Computed values

When Pt3Te (space group R-3) is calculated with r2SCAN+D4, the net spin moment is 0.00 Bohr magnetons per atom. When CaNiO6TaY (space group P21) is calculated with r2SCAN+U, the net spin moment is 0.00 Bohr magnetons per atom.